First-principles data

Crystal & Space group & System & Functional & Remark & Isotropic component of the aluminum-27 hyperfine interaction [MHz] & ²⁷Al anisotropic hyperfine constant b (A∥ = a + 2b) [MHz] \\
\hline
wurtzite AlN & - & Os-on-Al substitution, charge +2, spin 1/2, about Cs symmetry, nucleus: Al with 4 N at 1.87 to 1.95 Å, 3.25 Å from the atom with the most spin, mean of 2 alike & r²SCAN on HSE06 geometries & the isotropic part lacks core polarization & 7.26 & 1.98 \\
theta-Al2O3 & C2/m & Mg on Al's site, charge 0, spin 1/2, on the Al site with 6 O at a mean 1.93 Å, about C1 symmetry, nucleus: Al with 6 O at 1.87 to 1.96 Å, 1.96 Å from the atom with the most spin & HSE06 hybrid DFT & HSE06, which gave the structure, may spread the hole too far; the isotropic part lacks core polarization & -15.3 & 1.03 \\